Calculated properties

| crystal | case | theory | remark | C_Q(⁶⁷Zn) [MHz] |
|---|---|---|---|---|
| InGaZnO4 with an amorphous structure | Zn atom (bonded to 4 O; 3.80 Å from the defect) at an O vacancy holding one H (charge -1; as H on metal; the missing O was bonded to 1 Ga and 2 Zn; nearest metals Ga at 1.7 Å, Zn at 1.9 Å, Zn at 2.1 Å, Ga at 3.2 Å and Ga at 3.6 Å) | HSE06 on r²SCAN geometries | such values missed their lab check; a learned potential made the glass; it may ionize in a larger cell; metals trap two of the electrons, and in HSE06 such forms are almost never as stable as charge +1 | -16.9 |